Simulation summary

| Formula | Case | Theory | Remark | Ir 4f7/2 binding energy (referenced to the Fermi level, calibrated to one measured line) [eV] | XPS chemical shift of Ir 4f7/2 from the substrate component [eV] |
|---|---|---|---|---|---|
| adsorbate-free Ir (111) facet | surface Ir atom (bonded to 9 Ir, and to As of the adsorbate; 0.1 Å above the adsorbate-free surface's top heavy atom) beside reacted AsH3 (split into As (on Ir) and 3 × H (on Ir)), surface coverage 0.98 nm⁻² | RPBE ΔSCF on r2SCAN+rVV10 geometries | its lab check passed, but had no case like this; other products may be lower | 60.45 | -0.35 |